According to DFT (r2SCAN), the B–Cd complex (B_Ga–Cd_Ga) in GaN (charge -1) (remark: such values missed their lab check) has an initial-state N 1s core-level binding energy shift relative to the pristine crystal for an atom 1.1 Å from the defect center of -0.76 eV, a N 1s binding-energy shift from the defect-free crystal in the initial-state approximation (average of 2 atoms 2.3 Å from the defect center) of -0.15 eV, an initial-state N 1s BE shift vs. pristine bulk (one atom at 2.7 Å from the defect center, lower-valued of 2 distinct environments there) of -1.04 eV, an initial-state ΔEB(N 1s) w.r.t. perfect crystal (one atom at r = 2.7 Å from defect center, higher-valued of 2 site types at this r) of -0.95 eV, an initial-state N 1s core-level binding energy shift relative to the pristine crystal for an atom 3.1 Å from the defect center of -0.17 eV and an initial-state N 1s BE shift vs. pristine bulk (one atom at 3.6 Å from the defect center, lower-valued of 2 distinct environments there) of -0.91 eV.

At the DFT (r2SCAN) level, the B–C complex (B_N–C_N) in h-BN (at the measured lattice, charge +1) (remark: such values missed their lab check) shows an initial-state N 1s core-level binding energy shift relative to the pristine crystal for an atom 3.6 Å from the defect center of 1.29 eV and an initial-state N 1s core-level binding energy shift relative to the pristine crystal for an atom 3.7 Å from the defect center of 1.50 eV.

At the DFT (r2SCAN) level, the C–C complex (C_N–C_N) in Si₂N₂O (Cmc2₁, No. 36) (charge +2) (remark: such values missed their lab check) shows an initial-state N 1s core-level binding energy shift relative to the pristine crystal for an atom 2.6 Å from the defect center of 0.74 eV, an initial-state O 1s core-level binding energy shift relative to the pristine crystal for an atom 2.8 Å from the defect center of 1.75 eV, an initial-state N 1s core-level binding energy shift relative to the pristine crystal for an atom 2.9 Å from the defect center of 1.45 eV, an initial-state O 1s core-level binding energy shift relative to the pristine crystal for an atom 2.9 Å from the defect center of 1.14 eV, an initial-state O 1s core-level binding energy shift relative to the pristine crystal for an atom 3.0 Å from the defect center of 1.12 eV and an initial-state O 1s core-level binding energy shift relative to the pristine crystal for an atom 3.2 Å from the defect center of 1.29 eV.

At the DFT (r2SCAN) level, the Y–vacancy complex (Y_Al–v_N) in AlN (charge +3) (remark: such values missed their lab check) shows a N 1s binding-energy shift from the defect-free crystal in the initial-state approximation (average of 3 atoms 2.6 Å from the defect center) of 1.04 eV, an initial-state N 1s core-level binding energy shift relative to the pristine crystal for an atom 2.8 Å from the defect center of 1.92 eV, a N 1s binding-energy shift from the defect-free crystal in the initial-state approximation (average of 4 atoms 3.2 Å from the defect center) of 1.92 eV, a N 1s binding-energy shift from the defect-free crystal in the initial-state approximation (average of 2 atoms 3.5 Å from the defect center) of 1.52 eV and an initial-state N 1s core-level binding energy shift relative to the pristine crystal for an atom 5.0 Å from the defect center of 2.09 eV.

According to DFT (r2SCAN), the Mg–Si complex (Mg_Si–Si_N) in β-Si₃N₄ (charge -1, on the N site with 3 Si at 1.73 Å) (remark: such values missed their lab check) has an initial-state N 1s core-level binding energy shift relative to the pristine crystal for an atom 2.0 Å from the defect center of -2.22 eV, an initial-state N 1s core-level binding energy shift relative to the pristine crystal for an atom 2.1 Å from the defect center of -2.22 eV, an initial-state N 1s core-level binding energy shift relative to the pristine crystal for an atom 2.2 Å from the defect center of -2.13 eV, an initial-state N 1s core-level binding energy shift relative to the pristine crystal for an atom 2.9 Å from the defect center of 1.23 eV, an initial-state N 1s core-level binding energy shift relative to the pristine crystal for an atom 3.4 Å from the defect center of -0.16 eV and an initial-state N 1s core-level binding energy shift relative to the pristine crystal for an atom 3.7 Å from the defect center of -0.52 eV.